Computed values

According to PET-OMat-S (machine-learned potential), hexagonal Nb<sub>2</sub>CPb (#194) has a volume of 16.7 Å^3/atom.

According to DFT-HSE06, HfZrO4 (P4/mmm) has a computed minimum direct energy gap of 5.008 eV.

At the HSE06@PBE level, MgB2Br8 (P-3m1) (at 8 GPa) shows a computed bandgap of 2.65 eV.

At the rev-vdW-DF2 level, half-Heusler NiZnSb ([111] axis strained uniaxially by +0.5%) shows a computed bandgap of 0.00 eV.